Simulation summary

interstitial O atom in the vicinity of the a-HfO$_{2}$/a-In$_{2}$O$_{3}$ interface, 1.1 Å into the amorphous In2O3 from interface 2, bonded to 2 In + 1 O at charge +2, bonded to 1 Hf + 3 In at charge -2 | HSE (remark: one site in one model; shallow levels aren't counted; includes a wider rearrangement of the stack; the defect moves or rebonds away from this site; its depth differs with its charge) | preferred charge state for a Fermi level at the valence band top of amorphous In$_{2}$O$_{3}$ 2 e | thermodynamically stable charge state for E$_{F}$ at the a-In$_{2}$O$_{3}$ CBM -2 e